- Al3Pd2Ag2 in #44: DFT-PBEsol volume 15 Å³/atom
- SnPbSSe in #11: hybrid DFT (HSE06) volume 28 Å³/atom
- SnGaAlI6 in #146: SevenNet-0+D3(BJ) (machine-learned potential) volume 40 Å³/atom
- Ti3Cu4Ge2 in P-62m: optB88-vdW volume 14 Å³/atom
- Pt2Hf2Ca in #139: r2SCAN+SOC volume 22 Å³/atom
- HZO in #119, -0.75% biaxial strain parallel to (001): PET-MAD-S 1.6 (machine-learned potential) volume 14 Å³/atom
- GaInCu2Te4 in #121, +1.5% biaxial strain parallel to (001): DFT (r2SCAN) volume 29 Å³/atom
- Hf3S2Se3Te in P3m1: r2SCAN+D3(BJ) volume 25 Å³/atom